## one Hf adatom on free-standing monolayer 1H-MoS2 with a 21.8° pentagon/heptagon tilt grain boundary (S-S bonded)
r2SCAN+rVV10 results
remark: not checked against measurements; the atom falls into the opening, which then holds it; a hop in from further out wasn't calculated; leaving the opening costs more
barrier to pass through the sheet from where it lands: 0.00 eV

## OH-terminated amorphous SiO2 (4.1 OH nm⁻²), reaction O-H* + HfCp(NMe2)3 → O-Hf(C5H5)(NMe2)2* + HNMe2 (HfCp(NMe2)3 = (cyclopentadienyl)tris(dimethylamido)hafnium) at a full inhibitor layer of butyl(dimethylamino)dimethylsilane (bound by SiMe2(nBu)(NMe2) + H* → SiC6H15* + C2H7N; 2.1 per nm²), less one molecule per cell,, 1.45 nm² cell, gas at 10 Pa
transition-state theory on HSE06-D3(BJ)//r2SCAN+rVV10 results
remark: not checked against measurements; an unconfirmed saddle; one patch of a glass that a learned potential made; the slab has a lower form; with estimated vibrations
log10 of the net rate per site in s⁻¹, ignoring competing reactions (150 °C): 4.1
log10 of the net rate per site in s⁻¹, ignoring competing reactions (250 °C): 4.1
log10 of the net rate per site in s⁻¹, ignoring competing reactions (350 °C): 3.7

## bare Ir(111), reaction WF5* → WF4* + F* (further dissociation; following WF6 → WF5* + F*; the grafted W is bonded to three Ir of the surface), 1.02 nm² cell
r2SCAN+rVV10 results
remark: not checked against measurements
reaction energy: 0.13 eV

## one Au adatom on freestanding perfect h-BN monolayer with the in-plane lattice expanded by 2% biaxially
HSE06+rVV10 on r2SCAN+rVV10 geometries results
remark: not checked against measurements
barrier to pass through the sheet from where it lands: 8.27 eV

## InGaZnO4 in the amorphous state, Ga atom (bonded to 4 O; 2.55 Å from the defect) at an O vacancy holding two H (charge 0; as one H on metal and a hydroxyl; the missing O was bonded to 3 In; nearest metals In at 2.0 Å, In at 2.1 Å, In at 2.3 Å, Zn at 3.0 Å and Zn at 3.2 Å)
r²SCAN results
remark: such values missed their lab check; a learned potential made the glass; it may ionize in a larger cell; includes a lasting rearrangement of the glass
quadrupole coupling C_Q of ⁷¹Ga: 21.3 MHz
field-gradient asymmetry η: 0.38

## Pt4 cluster adsorbed on the clean (-111) surface of monoclinic HfO2, lowest form found, unreacted with the surface
PBEsol results
remark: the same calculation in r2SCAN+rVV10 missed its lab check; a cluster changed between flat and heaped in this method
energy per atom relative to the bulk metal: 1.71 eV
energy to split into adsorbed clusters of 2 and 2 atoms: 2.92 eV

## (Al, H) co-doped anatase TiO2 (2 Al_Ti + 2 H_i in 8 f.u.), lowest arrangement found, stress-free, space group P21
r2SCAN+rVV10 results
remark: not checked against measurements
mean bond length of Ti: 1.935 Å
effective coordination number of Ti: 5.7
mean bond length of Al: 1.900 Å
effective coordination number of Al: 5.8
mean bond length of H: 0.986 Å
effective coordination number of H: 1

## bare Ru(0001) slab, F atom (bonded to S; one of 2 alike) of intact adsorbed SF4, coverage 0.99 per nm²
r2SCAN+rVV10 results
remark: at best metastable, as a reacted form is lower
bond length F-S: 1.63 Å
height above the adsorbate-free surface's top heavy atom: 3.2 Å